Calculated properties

| Formula | Symmetry | System | Functional | Remark | Result |
|---|---|---|---|---|---|
| HfNbN2 | P4/mmm | +1% uniaxial strain along [100] | PET-OMat-S (machine-learned potential) | - | strain energy 0.904 meV per atom; axial stress under uniaxial loading (tensile positive) 2.463 GPa |
| In3Al3PAs5 | No. 156 | +3% (0001) biaxial strain, out-of-plane dimension fixed | DFT-LDA | - | strain energy 21.06 meV per atom; average in-plane stress (σ_xx + σ_yy)/2 (tensile > 0) 4.339 GPa |
| orthorhombic ZnSiN2 | Pna21 | +1% biaxial strain in the (010) plane | PET-MAD-S 1.6 (machine-learned potential) | - | strain energy 2.666 meV per atom; average in-plane stress (σ_xx + σ_yy)/2 (tensile > 0) 4.054 GPa |
| cubic perovskite BaMoO3 | Pm-3m | +2% biaxial strain in the (110) plane, other dimensions held | rev-vdW-DF2 | - | strain energy 12.87 meV per atom; average in-plane stress (σ_xx + σ_yy)/2 (tensile > 0) 7.802 GPa |
| lanthanum yttrium aluminum oxide LaYAl2O6 | No. 155 | -2.4% (0001) biaxial strain, out-of-plane dimension fixed | DFT (PBE) | doubtful | strain energy 20.52 meV per atom |
| Mn-Fe-Pt-Zn compound Mn2FePtZn4 | No. 47 | +2% strain along the [100] axis, no transverse cell relaxation | PET-OMat-S (machine-learned potential) | - | strain energy 3.367 meV per atom; axial stress under uniaxial loading (tensile positive) 3.727 GPa |
| t-zirconium(IV) oxide | - | -1% axial strain in the [001] direction | rigid-ion Morse (force field) | doubtful | strain energy 2.223 meV per atom; axial stress under uniaxial loading (tensile positive) -6.495 GPa |
| hafnium niobium oxide Hf3NbO8 | No. 38 | (001) biaxial strain, ε = +2.25% | DFT (PBE) | - | strain energy 18.86 meV per atom; average in-plane stress (σ_xx + σ_yy)/2 (tensile > 0) 11.61 GPa |